First-principles data

tetragonal ordered MgS0.5Se0.5 [#123] (under uniaxial strain of +0.75% in the [110] direction) was studied in MACE-MPA-0 (machine-learned potential) (remark: without LO-TO splitting), where its highest-frequency Γ mode without LO–TO splitting equals 256 cm^-1.

Within GGA-PBE, rhombohedral Ga5AlP2As4 [#146] (under an applied pressure of 2 GPa) is found to have a m_h* (harmonic average over directions) of 0.174 mₑ.

Within PET-OMat-S (machine-learned potential), a sheet of GeSe (remark: doubtful: it relaxed to a cell whose proportions differ from the given one's by over 8%) is found to have a lowest ω_opt(Γ) (< 0 if imaginary) of 22.94 cm^-1.

Ga3AlS6 [Cm] was studied in SevenNet-0 (machine-learned potential) (remark: without LO-TO splitting), where its highest-frequency Γ mode without LO–TO splitting equals 359 cm^-1.

Within PET-OMAD-S (machine-learned potential), BaPb2Zr3O9 [Amm2] (+3% uniaxial strain along [100], other dimensions held) is found to have a strain energy per atom of 9.826 meV per atom and a uniaxial stress (tension positive) of 6.918 GPa.

tetragonal NaAgO [#139] (initial symmetry I4/mmm) was studied in WC, where its formation energy from the elements equals -0.84 eV atom⁻¹.

Within r²SCAN+rVV10, NiHg4 [Im-3m] is found to have a mean atomic volume of 22.3 Å³ per atom.

tetragonal CuCo3 [#123] was studied in GGA-PBE, where its magnetic moment per atom equals 1.24 μB/atom.

Within GGA-PBE, orthorhombic TiMo2Co2Si3 [#63] is found to have a cell parameter a of 3.511 Å, a b of 9.960 Å, a c-axis lattice parameter of 12.16 Å, a density of 6.901 g/cc, a nearest-neighbor distance averaged over all atoms of 2.349 Å and a shortest Mo–X distance (X in the first shell) of 2.559 Å.

Within GGA-PBEsol, TaBaSe2 [P-6m2] is found to have a lowest ω_opt(Γ) (< 0 if imaginary) of -45.50 cm^-1.

zinc blende aluminum monophosphide was studied in PET-MAD-S 1.6+D3(BJ) (machine-learned potential), where its mean atomic volume equals 20.2 Å³ per atom.

Within GW (G0W0 from PBE), cubic rubidium bromide [#221] ((001) biaxial strain, ε_∥ = +2%, ε_⊥ = 0) is found to have a theoretical minimum direct band gap of 6.820 eV. When unstrained RbBr (NaCl structure, Fm-3m) is measured, the band gap is 7.2 eV.

orthorhombic MnCoNi2 [#47] (+1% (010) biaxial strain) was studied in GGA-PBEsol, where its D(E) averaged from about 0.4 eV below to about 0.4 eV above E_F equals 1.272 states/eV per atom, its largest on-site spin moment equals 2.899 μ_B, its strain energy per atom equals 1.564 meV per atom and its half-trace of the in-plane stress tensor (compression negative) equals 2.397 GPa.

Within MACE-MPA-0 (machine-learned potential), trigonal Pd3AgAuIn [#156] (remark: without LO-TO splitting) is found to have a highest-frequency Γ mode without LO–TO splitting of 158 cm^-1.

CaSnO3 [Pm-3m] (on the lattice of SrSnO3) was studied in r2SCAN meta-GGA (remark: doubtful), where its m_h* (harmonic average over directions) equals 1.066 mₑ.

trigonal Ga2AlAsSb2 [#156] was studied in GGA-PBE, where its mean atomic volume equals 28.0 Å³ per atom.